Computed values

wurtzite Al0.75Sc0.25N with Ga on 16.7% of the cation sites ((0001) film at 0% biaxial strain, one quasi-random Al28Sc12Ga8N48 cell) was studied in GGA-PBEsol (remark: not checked against measurements), where its a equals 3.232 Å and its lattice parameter c equals 5.050 Å.

Within HSE, C at an interstitial site (C_i) in alpha-quartz SiO2 in P3221, #154 (ground-state configuration in each charge state) (remark: not checked against measurements) is found to have an algebraically smallest eigenvalue of Pij, the elastic dipole tensor, in the 0 charge state (positive if the crystal expands) of 0.7 eV, an intermediate principal elastic dipole component, charge 0 (sign convention: positive = expansive) of 3.9 eV and a largest eigenvalue of the defect force-dipole tensor at charge 0 (positive when the defect expands the lattice) of 7.1 eV.

Ga on W's site at the coherent twin boundary on (112) in W in Im-3m was studied in PBEsol on r²SCAN geometries (remark: not checked against measurements), where its E_seg at the site nearest the fault plane, negative for binding equals 0.055 eV and its E_seg at the most stable site near the fault, negative for binding equals -0.294 eV.

Within r²SCAN ΔSCF, a metal with a share of the trapped electrons at an O vacancy holding one H (charge -1; with two electrons trapped on metals) in amorphous InGaZnO_x (In/Ga/Zn molar ratio 1/1/2) (remark: not checked against measurements; a learned potential made the glass; most sites may ionize in a larger cell; some sites include a lasting rearrangement of the glass; most sites are probably less stable than at charge +1) is found to have a 1-sigma scatter of the Zn 2p core-electron binding energy shift (ΔCEBE) across 6 sites where the atom concerned is zinc of 0.17 eV.

the reaction Mo(N(CH3)2)* + H* → Mo* + HN(CH3)2* on Mo(321) was studied in rev-vdW-DF2 (remark: the saddle is only one stage's, and another may be higher; the barrier may be too low, as DFT didn't follow the whole path; DFT didn't follow the whole path), where its Mo-N bond length in the transition state (breaking bond) equals 2.95 Å, its N-H bond length in the transition state (forming bond) equals 1.04 Å, its imaginary frequency of the transition state (magnitude, rigid slab) equals 107 cm⁻¹, its net QTAIM charge on the adsorbate in the transition state equals -0.13 e and its zero-point energy correction to the forward activation energy equals 0.13 eV.

CCCCC on Si-terminated Mo3Si(110) was studied in rev-vdW-DF2, where its nearest surface Si distance from adsorbate C equals 1.77 Å, its nearest surface Mo distance from adsorbate C equals 2.16 Å and its max. C-C bond length (adsorbate) equals 1.46 Å.

A Ga atom (bonded to 5 O; to 4 O without the defect; 2.49 Å from the defect) at interstitial H (charge -1; as a hydroxyl; nearest metals Ga at 2.2 Å, Zn at 2.2 Å, Ga at 2.5 Å, Zn at 2.6 Å and In at 3.1 Å) in amorphous In-Ga-Zn oxide (In:Ga:Zn = 4:2:3) was studied in LAK on r²SCAN geometries (remark: such values missed their lab check; a learned potential made the glass; metals trap two of the electrons, and in HSE06 such forms are almost never as stable as charge +1; includes a lasting rearrangement of the glass), where its ⁷¹Ga quadrupole coupling C_Q (eQV_zz/h) equals -7.7 MHz.

Within rev-vdW-DF2, the reaction Ni(acac)2* → Ni(acac)* + acac* on Al/Ni-terminated NiAl(110) (acac: acetylacetonate) (remark: this method missed its lab check; no saddle was found on the path) is found to have a forward barrier on the proposed reaction coordinate, measured from the adsorbed reactant of 0.27 eV and a peak energy of the proposed reaction pathway with respect to the gaseous reactant of -1.50 eV.

The reaction BCl3 → BCl2* + Cl* (dissociative adsorption) on unpassivated Cu(111) surface (cell cross-section 0.88 nm² parallel to the surface) was studied in transition-state theory on RPBE//r²SCAN+rVV10 (remark: r2SCAN+rVV10 missed its lab check on barriers), where its log10(rate/s⁻¹) per free site from the gas at 1 Torr, 100 °C equals -12.4, its log10(rate/s⁻¹) per free site from the gas at 1 Torr, 200 °C equals -9.3, its log10(rate/s⁻¹) per free site from the gas at 1 Torr, 300 °C equals -7.3 and its log10(rate/s⁻¹) per free site from the gas at 1 Torr, 400 °C equals -5.8.

Within r²SCAN+rVV10, the m-HfO2(-111)-supported Ir_6 cluster (bare support) (most favorable adsorption geometry found, cluster unreacted with the surface) (remark: this method missed its lab check; rests on an intact structure that is metastable against reacting with the surface) is found to have an energy per atom to break the cluster up completely into isolated adatoms on the surface of 2.13 eV, a dissociation energy for loss of one atom as an isolated adatom of 2.36 eV, an energy per atom relative to the bulk metal of 2.45 eV, a binding energy per atom relative to free atoms (positive = bound) of 5.13 eV, a fragmentation energy into adsorbed clusters of 4 and 2 atoms of 2.67 eV and a fragmentation energy into adsorbed clusters of 3 and 3 atoms of 2.60 eV.

the reaction CNH2* → NH2* + C* on Co(0001) was studied in harmonic transition-state theory on rev-vdW-DF2 (remark: this method missed its lab check on barriers), where its log10 of the rate constant of the forward reaction in s⁻¹ at 200 °C equals -4.6, its log10 of the rate constant of the forward reaction in s⁻¹ at 300 °C equals -1.7, its log10 of the rate constant of the forward reaction in s⁻¹ at 400 °C equals 0.4 and its log10 of the reverse rate coefficient in s⁻¹ per surface site at 300 °C, for unit coverages of the reacting species equals 2.3.

the gas-phase ion-pair dissociation e⁻ + SeO2(OH) → SeO(OH)⁺ + O⁻ + e⁻ was studied in B2GP-PLYP-D3(BJ)//ωB97X-D3(BJ) (remark: not checked against measurements), where its thermochemical reaction threshold ΔE(0 K) equals 9.99 eV.

Within r²SCAN+rVV10//rev-vdW-DF2, Al(CH3)Br2 adsorbed on Al-terminated γ-TiAl(110) (remark: the same calculation in rev-vdW-DF2 missed its lab check; some starts fell apart, so it may be short-lived; the slab's lower magnetic state isn't used) is found to have an energy of adsorption (negative = exothermic) of -1.93 eV and a formation energy w.r.t. Al(s) + HBr(g) + CH4(g) + H2(g) of -3.47 eV.

a dangling O bond (O bonded to only one Hf) near the amorphous HfO2/single-layer MoS2 interface (within non-crystalline HfO2, 2.0 Å from interface no. 1) was studied in TASK (remark: one site in one model; a metastable level in HSE06; the same calculation in HSE06 missed its lab check), where its (+1/0) charge transition level above the VBM of monolayer MoS2 equals 0.27 eV and its (0/-1) charge transition level above the VBM of monolayer MoS2 equals 0.49 eV.

Within RPBE//rev-vdW-DF2, a (110)-oriented Rh2Si surface in Pnma, #62 (outer planes as cut: Rh/Rh/Rh/Si at depths of 0.0/0.2/0.6/0.8 Å, axes: 5.5 × 3.9 × 7.4 Å) (remark: not checked against measurements) is found to have a γ_surf (at mid-range chemical potentials) of 2.05 J m⁻².

Within LAK on r²SCAN geometries, an In atom (bonded to 5 O; 3.12 Å from the defect) at interstitial H (charge -1; as a hydroxyl; nearest metals Zn at 2.4 Å, Ga at 2.4 Å, Zn at 2.5 Å, In at 2.7 Å and In at 2.8 Å) in amorphous InGaZnO4 (a-InGaZnO4) (remark: such values missed their lab check, which had only other elements; a learned potential made the glass; metals trap two of the electrons, and in HSE06 such forms are almost never as stable as charge +1) is found to have a ¹¹⁵In NQCC (C_Q) of 186 MHz.